double perovskite NaLaFeWO₆
functional: hybrid DFT (HSE06)
computed lowest direct bandgap: 2.43 eV
computed band gap in the presence of spin-orbit coupling: 2.29 eV